{"formula": "wurtzite AlN", "sg": "P63mc", "case": "Ge on Al's site next to Zn on Al's site, charge +1, spin 1/2, about C1 symmetry, nucleus: Al with 4 N at 1.86 to 1.90 Å, 1.9 Å from the atom with the most spin", "xc": "r2SCAN on HSE06 geometries", "aluminum-27 nuclear quadrupole coupling eQV_zz/h [MHz]": -3.71, "net unpaired spin inside the atomic Voronoi polyhedron [electrons]": -0.002}